Calculated properties

With r²SCAN, we obtain for LiCs₃Br₄ [Pm3̄m] (remark: doubtful: it includes the strain energy of another functional's geometry) an enthalpy of mixing ΔH_mix from the Fm3̄m end members LiBr and CsBr of 160.5 meV/atom.